| Crystal | Space group | Method | Result |
|---|---|---|---|
| WFePd₄ | P4/mmm | r²SCAN | mean atoms-in-molecules (AIM) basin volume for W 14.1 Å3; mean atoms-in-molecules (AIM) basin volume for Fe 10.7 Å3; mean atoms-in-molecules (AIM) basin volume for Pd 15.7 Å3 |
| NiCu₁₄Au | Amm2 | r²SCAN | mean atoms-in-molecules (AIM) basin volume for Ni 11.4 Å3; mean atoms-in-molecules (AIM) basin volume for Cu 11.5 Å3; mean atoms-in-molecules (AIM) basin volume for Au 17.1 Å3 |
| Tl₂BaTcI₈ | P1̄ | r2SCAN+rVV10 | mean atoms-in-molecules (AIM) basin volume for Tl 32.7 Å3; mean atoms-in-molecules (AIM) basin volume for Ba 30.5 Å3; mean atoms-in-molecules (AIM) basin volume for Tc 16.1 Å3; mean atoms-in-molecules (AIM) basin volume for I 46.6 Å3 |
| CePuO5 | C2/c | r2SCAN+U | mean atoms-in-molecules (AIM) basin volume for Ce 16.4 Å3; mean atoms-in-molecules (AIM) basin volume for Pu 14.3 Å3; mean atoms-in-molecules (AIM) basin volume for O 16.3 Å3 |
| ScCu4 | I4/m | r²SCAN | mean atoms-in-molecules (AIM) basin volume for Sc 10.0 Å3; mean atoms-in-molecules (AIM) basin volume for Cu 14.0 Å3 |
| MnCoGe | P6̄2m | r²SCAN | mean atoms-in-molecules (AIM) basin volume for Mn 10.8 Å3; mean atoms-in-molecules (AIM) basin volume for Co 12.5 Å3; mean atoms-in-molecules (AIM) basin volume for Ge 14.7 Å3 |
| Sr₆Se₅S | C2/m | r2SCAN+rVV10 | mean atoms-in-molecules (AIM) basin volume for Sr 19.4 Å3; mean atoms-in-molecules (AIM) basin volume for Se 40.9 Å3; mean atoms-in-molecules (AIM) basin volume for S 37.4 Å3 |
| Ca₂Pt₄AlSn₃ | P4̄m2 | r²SCAN | mean atoms-in-molecules (AIM) basin volume for Ca 14.5 Å3; mean atoms-in-molecules (AIM) basin volume for Pt 28.4 Å3; mean atoms-in-molecules (AIM) basin volume for Al 8.8 Å3; mean atoms-in-molecules (AIM) basin volume for Sn 20.6 Å3 |
| Y₂FeAl₃ | P6₃/mmc | r²SCAN | mean atoms-in-molecules (AIM) basin volume for Y 16.7 Å3; mean atoms-in-molecules (AIM) basin volume for Fe 21.8 Å3; mean atoms-in-molecules (AIM) basin volume for Al 20.5 Å3 |
| Sc₅HfNi₆ | Immm | r²SCAN | mean atoms-in-molecules (AIM) basin volume for Sc 10.9 Å3; mean atoms-in-molecules (AIM) basin volume for Hf 14.2 Å3; mean atoms-in-molecules (AIM) basin volume for Ni 19.9 Å3 |
| Sc₂Mg₂Tc | I4/mmm | r²SCAN | mean atoms-in-molecules (AIM) basin volume for Sc 13.1 Å3; mean atoms-in-molecules (AIM) basin volume for Mg 22.6 Å3; mean atoms-in-molecules (AIM) basin volume for Tc 32.8 Å3 |
| Fe₂₁Al₂B₆ | Fm3̄m | r²SCAN | mean atoms-in-molecules (AIM) basin volume for Fe 11.2 Å3; mean atoms-in-molecules (AIM) basin volume for Al 8.2 Å3; mean atoms-in-molecules (AIM) basin volume for B 8.7 Å3 |
| Na₂PuSe₂S | C2/m | r²SCAN | mean atoms-in-molecules (AIM) basin volume for Na 9.7 Å3; mean atoms-in-molecules (AIM) basin volume for Pu 19.6 Å3; mean atoms-in-molecules (AIM) basin volume for Se 38.0 Å3; mean atoms-in-molecules (AIM) basin volume for S 34.9 Å3 |
| MgIrAl₂ | Cmcm | r²SCAN | mean atoms-in-molecules (AIM) basin volume for Mg 6.3 Å3; mean atoms-in-molecules (AIM) basin volume for Ir 39.9 Å3; mean atoms-in-molecules (AIM) basin volume for Al 10.8 Å3 |
| ScVAs | Pnma | r²SCAN | mean atoms-in-molecules (AIM) basin volume for Sc 11.3 Å3; mean atoms-in-molecules (AIM) basin volume for V 14.3 Å3; mean atoms-in-molecules (AIM) basin volume for As 24.2 Å3 |
| BaTiCuAs₂ | I4̄m2 | r²SCAN | mean atoms-in-molecules (AIM) basin volume for Ba 27.3 Å3; mean atoms-in-molecules (AIM) basin volume for Ti 11.6 Å3; mean atoms-in-molecules (AIM) basin volume for Cu 15.5 Å3; mean atoms-in-molecules (AIM) basin volume for As 29.2 Å3 |